DFT results

Ta3W2C5 in #71 was studied in PBEsol, where its lowest optical-branch frequency at the BZ center (negative for an imaginary mode) equals 58.08 cm^-1. An As_S center (site 1 of 5) in HgZn6S5Se2 in #8 (1 in every 15 substituted) was studied in r²SCAN+D4 (remark: doubtful), where its net spin magnetisation per cell equals 0.250 μ_B and its maximum local spin moment equals 0.080 μ_B. Within MS0, a Sc_Pt center in half-Heusler TiPtGe (1 in every 8 substituted) (remark: doubtful: it includes the strain energy of another functional's geometry) is found to have a ΔE_sub of 5.74 eV. A C_N center (next to 6 Nb) in Nb3MoN4 in #187 (1 in every 16 substituted) was studied in r2SCAN, where its ΔE_sub equals 1.09 eV. a Co2PdNi(11-20) slab in #187 (3.8 Å thick film) was studied in HISS, where its calculated VBM–CBM gap equals 0.00 eV. Within CHGNet 0.3.0 (machine-learned potential), a MgSnCoF6(11-20) slab in #149 (10.6 Å thick film) is found to have a surface energy per unit area of 0.25 J/m². a SrY4In5(110) slab in #123 (5.3 Å thick film) was studied in PBEsol, where its work function equals 3.37 eV. A Sb_Nb center in 1T-NbSe2 (1 in every 9 substituted) was studied in GFN1-xTB (tight binding) (remark: doubtful: it relaxed to a cell whose proportions differ from the given one's by over 8%), where its electronic DOS in a window of about ±0.4 eV centered on the Fermi energy equals 0.900 states/eV per atom. Within r2SCAN, Zr3Cu4Si4 in #12 is found to have an a of 7.481 angstrom, a b of 13.06 angstrom and a length of lattice vector c of 3.929 angstrom. a V2Pd5(001) slab in #15 (7.0 Å thick film) was studied in PBEsol, where its electronic DOS in a window of about ±0.2 eV centered on the Fermi energy equals 1.054 states/eV per atom, its spin polarisation of the electronic states near the Fermi level equals 15.50 % and its maximum local spin moment equals 0.968 μ_B. Within r2SCAN, O substituting for N (next to 3 Nb and 3 Ta) in Ta2Nb3CN4 in P-6m2 (1 in 16) is found to have a ΔE_sub of -1.75 eV. The (10-10) surface of YScPd in P-62m (6.1 Å film) was studied in HSE06 (remark: doubtful: it includes the strain energy of another functional's geometry), where its surface energy per unit area equals 1.26 J/m². Within r2SCAN, Br substituting for Se (next to 3 Cd and 1 Zn) in Cd2ZnSeTe2 in P3m1 (1 in 6) is found to have an a of 4.460 angstrom, a length of lattice vector c of 21.82 angstrom, a mean distance between the dopant and its 4 nearest neighbours of 2.882 angstrom and a relative change in volume per atom of 1.597 %. Within r2SCAN, a neutral Cr vacancy (next to 2 Cr and 10 Ni) in Cr3Ni5 in Cmmm (32-atom cell, Ni-rich) is found to have a ΔE_f of 4.87 eV. Within PBEsol, a Sn_Al center (next to 2 Ni and 6 Ru) in Ru6NiAl7 in #148 (1 in every 14 substituted) is found to have an electronic DOS in a window of about ±0.4 eV centered on the Fermi energy of 0.659 states/eV per atom. CoAsS in #31 was studied in vdW-DF2, where its electronic DOS in a window of about ±0.2 eV centered on the Fermi energy equals 0.070 states/eV per atom.